Computed values

According to optB88-vdW, a Pt atom occupying a Pd lattice site (site 1 of 2) in Fe₂CoPd in P4/mmm (16.7% Pt substitution) has a density of states within about 0.4 eV of the Fermi energy of 0.887 states/eV per atom, a spin polarization around the Fermi energy of -60.38 %, a total magnetic moment per cell of 45.3 Bohr magnetons and a maximum spin magnetic moment on a single atom of 2.902 Bohr magnetons.
According to r2SCAN, Ba substituting for Lu in LuF3 in Pm-3m (1 in 8) (remark: doubtful) has a total magnetic moment per cell of 1 Bohr magnetons.
At the LDA level, the (1 0 0) face of RuIr₅ in Cmmm (7.6 Å slab) shows a density of states within about 0.2 eV of the Fermi energy of 1.380 states/eV per atom.
According to EV93, a neutral Mo vacancy (site 2 of 2) in ordered W₀.₂₅Mo₀.₇₅S₂ in P6̄m2 (supercell of 48 atoms) (remark: doubtful: the moment doesn't fit the electron count, so bands are partly filled on this k-mesh) has a total magnetic moment per cell of 1.773 Bohr magnetons and a maximum spin magnetic moment on a single atom of 0.280 Bohr magnetons.
At the optB88-vdW level, Hf₃Pb in Pm3̄m shows a bulk modulus B of 103 GPa.
At the rSCAN level, PdBiS in P2₁3 shows a density of states within about 0.4 eV of the Fermi energy of 0.392 states/eV per atom.
At the PBEsol level, Sn substituting for In in Ag2BiInS4 in Pmn21 (1 in 4) (remark: doubtful: the moment doesn't fit the electron count, so bands are partly filled on this k-mesh) shows a total magnetic moment per cell of 0.714 Bohr magnetons and a maximum spin magnetic moment on a single atom of 0.090 Bohr magnetons.
According to BEEF-vdW, the (1 1 0) face of V₂FeGa in Ama2 (9.3 Å slab) (remark: doubtful: it includes the strain energy of another functional's geometry) has a specific surface energy of 2.4 J m⁻².
According to PBEsol, Cd substituting for In (site 2 of 2) in Zr3In in P63/mmc (1 in 8) has an energy of substitution of 0.7 eV.
According to PBEsol, the (001) surface of In2GaSb3 in C2/m (16.8 Å film) has a specific surface energy of 0.3 J m⁻².
At the HSE06 level, a neutral vanadium vacancy in K₂H₂VOF₅ in C2/c (supercell of 44 atoms) shows an average outward relaxation of the first-neighbor shell around the defect of 0.692 Å and a maximum atomic displacement in the host lattice of 1.436 Å.
At the DD-RSH-CAM level, yttrium fluoroselenide (YSeF) in P4/nmm shows a computed width of the largest electronic gap close to EF of 2.258 eV and a computed HOMO-LUMO gap of 2.258 eV.
According to LDA, Li substituting for Mg in Cs2SrMgBi2 in P-4m2 (1 in 4) (remark: doubtful) has a total magnetic moment per cell of 0.000 Bohr magnetons and a maximum spin magnetic moment on a single atom of 0.000 Bohr magnetons.
According to HSE03, the (0 1 0) face of NbMo₅ in C2/m (8.9 Å slab) has a computed E_gap of 0.0 eV.
At the LDA level, an I atom occupying a S lattice site (site 1 of 3) in In₂Ga₂S₃Te in P3m1 (1 of 12 replaced) (remark: doubtful: it includes the strain energy of another functional's geometry) shows an energy of substitution of 0.9 eV.
According to HSE06, the (101̄1) face of ordered Ga₀.₄Al₀.₆ in R3̄m (10.0 Å slab) has a density of states within about 0.2 eV of the Fermi energy of 0.352 states/eV per atom.